Computed values

- ordered Cd0.5Hg0.5S0.25Se0.75 (Pm), Cl_Se (site 1 of 3), 1-in-12 replacement: PBEsol substitution energy -0.1 eV
- yttrium hexaboride (YB6) (Pm-3m), Ga_B, 1-in-24 replacement: HSE06 substitution energy 3.6 eV
- ordered GaTe0.25Se0.5S0.25 (P3m1), As_S, 1-in-4 replacement: rev-vdW-DF2 (remark: doubtful) substitution energy 1.3 eV
- HfTa2Nb3N6 (P-6m2), Zr_Ta, 1-in-8 replacement: HSE06 substitution energy -1.0 eV
- Sn2HfF8, Ga substituting for Sn in a sheet, 1 in 8: r2SCAN substitution energy 1.0 eV
- WAlO4 (Cmmm), Sc substituting for W, 1 in 4: LDA (remark: doubtful: it includes the strain energy of another functional's geometry) substitution energy -3.1 eV
- Ba2BiSbO6 (C2/m), Hf_Bi, 1-in-4 replacement: LDA (remark: doubtful: it includes the strain energy of another functional's geometry) substitution energy -5.7 eV
- Pd13In3 (Amm2), Zn_In (next to 1 In and 11 Pd), 1-in-6 replacement: HSE06 substitution energy 0.7 eV
- GaAlNP (Pmc21), C substituting for N, 1 in 8: r2SCAN+D4 substitution energy 2.8 eV
- LaY2In9 (P4/mmm), Ta_Y, 1-in-4 replacement: r2SCAN (remark: doubtful) substitution energy 3.4 eV
- Ta3Mo5 (I4mm), Ti_Ta (next to 8 Mo and 6 Ta), 1-in-12 replacement: r2SCAN substitution energy 0.1 eV
- Bi3TeSe3 (P21/m), Sb_Bi (next to 4 Se and 2 Te), 1-in-12 replacement: LDA (remark: doubtful: it includes the strain energy of another functional's geometry) substitution energy 0.2 eV
- TiAl3-type Pd3In (I4/mmm), W substituting for Pd (site 2 of 2), 1 in 24: PET-OMat-S (machine-learned potential) substitution energy 2.0 eV
- LaSc2Ni (P4/mmm), Co substituting for Ni, 1 in 8: r2SCAN+rVV10 substitution energy 0.4 eV
- ordered Hf0.25Zr0.75S0.25Te1.75 (P3m1), Ti_Hf, 1-in-4 replacement: MACE-MPA-0 (machine-learned potential) (remark: doubtful: it includes the strain energy of another functional's geometry) substitution energy 0.4 eV
- PbZnS2 (P3m1), Se_S (site 4 of 4), 1-in-16 replacement: r2SCAN+rVV10 substitution energy 0.0 eV
- rock-salt barium oxide, Zr_Ba, 1-in-16 replacement: WC (remark: doubtful: it includes the strain energy of another functional's geometry) substitution energy -0.4 eV
- HfSnTe4 (Cmc21), Sb_Te (site 4 of 4), 1-in-24 replacement: PET-OMAD-S (machine-learned potential) (remark: doubtful: it includes the strain energy of another functional's geometry) substitution energy 0.7 eV
- SbSeCl (R-3m), Sn_Sb, 1-in-8 replacement: r2SCAN+rVV10 (remark: doubtful: it includes the strain energy of another functional's geometry) substitution energy -0.3 eV
- vanadyl molybdate (VMoO5) (P4/n), Ta_Mo, 1-in-4 replacement: HSE06 (remark: doubtful) substitution energy -1.5 eV
- TaPtSSe3 (P3m1), As_Se (site 3 of 3), 1-in-12 replacement: HSE06+D3(BJ) substitution energy 0.9 eV
- Rh2O3(II)-type alumina, Te_Al, 1-in-16 replacement: SevenNet-l3i5 (machine-learned potential) substitution energy 8.6 eV
- potassium tetrafluorobromate (KBrF4) (I4/mcm), Ba_K, 1-in-4 replacement: PBEsol+D3(BJ) substitution energy -2.6 eV
- fluorite-type PtSn2 (Fm-3m), Pd_Sn, 1-in-16 replacement: WC (remark: doubtful: it includes the strain energy of another functional's geometry) substitution energy 0.3 eV